N8Si5Zr (space group I-4, no. 82) by GFN1-xTB (tight binding) → CBM effective mass 4.13 m_e
tetragonal potassium hexafluoroantimonate (space group P42/mcm, no. 132) by DFT-PBEsol → CBM effective mass 0.94 m_e